Crystal	Symmetry	Method	Result
PbIn2PaBr8	P2/m	r²SCAN+rVV10	n-type DOS effective mass 6.0 m_e; effective density of states in the conduction band at 300 K 3.7e+20 cm⁻³; separation between the lowest conduction band and the next one of the same spin 0.00 eV; spin splitting between the conduction band edges 0.32 eV; valence band DOS mass 18 m_e; effective DOS Nv (T = 300 K) 1.9e+21 cm⁻³
triclinic Li2MnV(PO4)2(OH)2	P-1, #2	r²SCAN+U	number of electrons in occupied 3p states per P atom 1.0; mean energy of the filled phosphorus 3p states measured from the valence band edge -6.51 eV; number of electrons in occupied 2p states per O atom 5.1; mean energy of the filled oxygen 2p states measured from the valence band edge -4.32 eV
monoclinic LaFeC	C2/m, #12	r2SCAN meta-GGA	number of electrons in occupied 5d states per La atom 2.2; EF-referenced center of mass of the occupied La 5d partial DOS -2.31 eV; number of electrons in occupied 4f states per La atom 0.2; EF-referenced center of mass of the occupied La 4f partial DOS -1.97 eV; number of electrons in occupied 3d states per Fe atom 6.7; EF-referenced center of mass of the occupied Fe 3d partial DOS -2.74 eV
triclinic C11H20N2O3	P1, #1	r²SCAN+rVV10	effective mass of electrons 15.00 m_e